Calculated properties

Within r2SCAN on HSE06 geometries, a nearest-neighbor As_{Si}–Pt_{Si} pair in Si (charge -1, spin 1, about C3v symmetry, nucleus: Si with 4 Si at 2.36 Å, 7.69 Å from the atom with the most spin, mean of 6 alike) (remark: the ground state is unsure; sensitive to the k-mesh; rough, as it's sensitive to the k-mesh; the isotropic part lacks core polarization) is found to have a Fermi-contact hyperfine coupling a for silicon-29 of -4.51 MHz and an axial spin-dipolar term b of the ²⁹Si A-tensor (A∥ = a_iso + 2b) of -0.86 MHz.